Computed values

MnSn₂Y [C2/m, no. 12] by r2SCAN meta-GGA -> formation energy per atom -0.33 eV atom⁻¹
Ga₁₂MgY₄ [Im3̄m, no. 229] by r2SCAN+rVV10 -> formation energy per atom -0.55 eV atom⁻¹
Ca3YNi8 [R3m] by r2SCAN meta-GGA -> formation energy per atom -0.18 eV atom⁻¹
BiCsF₆ [R3̄, no. 148] by r2SCAN+rVV10 -> formation energy per atom -2.45 eV atom⁻¹
SrRuSi2 [P21/m] by r2SCAN+rVV10 -> formation energy per atom -0.63 eV atom⁻¹
AuGaMg [P6̄2m, no. 189] by r2SCAN meta-GGA -> formation energy per atom -0.45 eV atom⁻¹
MgZr4O9 [C2/m] by r2SCAN meta-GGA -> formation energy per atom -3.57 eV atom⁻¹
delafossite CuScO2 [R-3m] by HSE06 hybrid DFT -> formation energy per atom -2.53 eV atom⁻¹
GeIrMg [Pnma, no. 62] by r2SCAN meta-GGA -> formation energy per atom -0.53 eV atom⁻¹
MoNb₂Ti [F4̄3m, no. 216] by r2SCAN meta-GGA -> formation energy per atom 0.00 eV atom⁻¹
BiSe2 [R-3m] by r2SCAN+D4 -> formation energy per atom -0.18 eV atom⁻¹
Cs₃N₅W₂ [I4₁, no. 80] by r2SCAN meta-GGA -> formation energy per atom -0.64 eV atom⁻¹
Li₁₆O₄₈PTa₁₅ [Cm, no. 8] by r2SCANh -> formation energy per atom -2.78 eV atom⁻¹
Nd₂S₂Te [Pnma, no. 62] by r2SCAN+rVV10 -> formation energy per atom -2.17 eV atom⁻¹
In₂O₉Te₃ [Pnma, no. 62] by r2SCAN meta-GGA -> formation energy per atom -1.39 eV atom⁻¹
hexagonal GdInO₃ by r2SCAN+rVV10 -> formation energy per atom -2.85 eV atom⁻¹